When a lone Zn adatom on an octahedrally coordinated (1T) SnS2 monolayer is calculated with r2SCAN+rVV10, the nearest S neighbor distance at the minimum-energy binding site is 2.30 angstrom, the adsorption height at the most stable site, measured from the clean surface's topmost atom is 0.07 angstrom, the Bader charge in the most favourable adsorption site is 0.80 e and the abs(μ_spin) on the adatom (Hirshfeld, lowest site) is 0.00 μ_B.

We ran r2SCAN+rVV10 on a lone Cr adatom on an octahedrally coordinated (1T) PtS2 monolayer and found that its nearest S neighbor distance at the minimum-energy binding site is 2.40 angstrom, its adsorption height at the most stable site, measured from the clean surface's topmost atom is 1.40 angstrom, its Bader charge in the most favourable adsorption site is 0.92 e and its abs(μ_spin) on the adatom (Hirshfeld, lowest site) is 4.33 μ_B.